Task: estimate the r2SCAN-D4//ωB97X-D3(BJ) result for the gas-phase dissociative electron attachment e⁻ + Mg(OH)(OMe) → Mg(OMe) + OH⁻ (remark: not checked against measurements).
Answer: thermochemical threshold at 0 K 2.82 eV

Q: What does PBEsol on r2SCAN+rVV10 geometries give for a short-circuited TiN(111)/Hf₀.₅Zr₀.₅O₂(001)/TiN(111) capacitor with a polar Pca2_1 film and Ti-terminated electrodes (8 cation planes thick, ordered alloy, rock-salt TiN strained to fit the film, abrupt single-domain model, polarization counted from cubic fluorite, with 1/2 O removed for each outermost cation at its top interface, polarized toward the top interface) (remark: the same calculation in HSE06 missed its lab check; the film became distorted at an interface)?
A: The electron SBH at the interface on the tail side of the polarization vector is 0.71 eV, the Schottky barrier for electrons ΦBn (P toward the contact) is 0.53 eV, the hole barrier Φh at the interface with negative bound polarization charge is 3.31 eV and the hole Schottky barrier height with polarization pointing toward the interface is 3.49 eV.